Formula & Space group & System & Method & Remark & Result \\
\hline
Na₅PS & P4/mmm, tetragonal & - & HSE06 hybrid DFT & - & density ρ 1.927 g cm⁻³; nearest-neighbor distance averaged over all atoms 2.884 Å; unit cell dimension a 4.684 Å; c-axis lattice parameter 6.989 Å; avg. 1NN shell distance (Na site) 3.122 Å \\
ordered Ni₅Si₀.₅Ge₀.₅ & P-1, triclinic & - & WC & - & net magnetization 0.00 μB per atom \\
Ti2VPt & P4/mmm & - & GGA-PBEsol & - & formation energy from the elements -0.54 eV per atom \\
Sr₂CaO₃ & P-3m1, trigonal & +1% biaxial strain in the (0001) plane, other dimensions held & GW (G0W0@HSE06) & - & computed E_gap 5.71 eV \\
Ga₂Al₂P₃As & P3m1, trigonal & - & HSE06 hybrid DFT & - & volume per atom 21.1 A^3/atom \\
Zn5S3SeTe & R3m & - & PET-OMat-S (machine-learned potential) & - & stiffness matrix element C44 23.85 GPa; VRH Poisson's ratio 0.295; polycrystalline longitudinal sound velocity 4.521 km s⁻¹; polycrystalline transverse sound velocity 2.439 km s⁻¹; ΘD (elastic) 286.5 K \\
MgTiZnGa & Pmmm, orthorhombic & - & GGA-PBEsol & - & lowest zone-center optical phonon frequency (negative if imaginary) 128.7 cm⁻¹ \\
Sr₃PbSe₄ & P4/mmm, tetragonal & - & r2SCAN meta-GGA & - & lowest zone-center optical phonon frequency (negative if imaginary) 10.51 cm⁻¹; one-third of the trace of the high-frequency dielectric tensor 6.803; directionally averaged long-wavelength refractive index 2.608 \\
CsRb₂Cl₃ & P-3m1, trigonal & - & N12 & - & computed lowest direct bandgap 5.125 eV \\
Na2SeI4 & I4/mmm & - & LAK & doubtful & me* 0.38 mₑ \\
LaAuZnGa₂ & I-4m2, tetragonal & - & PET-OMat-S (machine-learned potential) & without LO-TO splitting & highest-frequency Γ mode without LO–TO splitting 215 cm⁻¹ \\
K₃HCl₂ & P-3m1, trigonal & +0.75% uniaxial strain along [11-20] & GGA-PBEsol & without LO-TO splitting & highest-frequency Γ mode without LO–TO splitting 610 cm⁻¹ \\
BaIr & R-3m, rhombohedral & at 4 GPa & HSE06 hybrid DFT & - & volume per atom 27.6 A^3/atom \\
Y₆C₂NO₃ & C2/m, monoclinic & - & DFT-LDA & - & electronic density of states near the Fermi level (within about 0.4 eV) 0.140 states/eV per atom \\
Nb₂BSb & P6₃/mmc, hexagonal & - & r2SCAN meta-GGA & - & density ρ 8.008 g cm⁻³; nearest-neighbor distance averaged over all atoms 2.441 Å; unit cell dimension a 3.436 Å; c-axis lattice parameter 12.91 Å; Sb-site bond length averaged over the 6 nearest neighbours 2.862 Å \\
RuCuZn₂ & Fm-3m, cubic & - & DFT-LDA & - & volume per atom 12.2 A^3/atom \\
Ca2Pd4SiGeBi2 & Amm2 & - & HSE06 hybrid DFT & - & electronic density of states near the Fermi level (within about 0.2 eV) 0.366 states/eV per atom \\
In2AlGa3P6 & P1 & - & r2SCAN+D3(BJ)-ATM & - & one-third of the trace of the high-frequency dielectric tensor 9.137; directionally averaged long-wavelength refractive index 3.023 \\
Pb₂AlTaO₆ & Fm-3m, cubic & -3% biaxial strain in the (001) plane & HSE06 hybrid DFT & - & volume per atom 11.7 A^3/atom \\
WNi₂ & P6/mmm, hexagonal & - & EAM (force field) & - & bulk modulus 174 GPa \\
KNaTiF6 & P312 & - & GW (G0W0@r2SCAN) & - & computed E_gap 9.91 eV \\
Al₃BN₂P₂ & P-4m2, tetragonal & - & DFT-LDA & - & computed E_gap 0.19 eV \\
Hf₂ZnN & P6₃/mmc, hexagonal & - & GGA-PBEsol & - & lowest zone-center optical phonon frequency (negative if imaginary) 47.72 cm⁻¹ \\
LaAuO2 & R-3m & +1.5% biaxial strain in the (0001) plane, other dimensions held & r2SCAN meta-GGA & without LO-TO splitting & highest-frequency Γ mode without LO–TO splitting 621 cm⁻¹ \\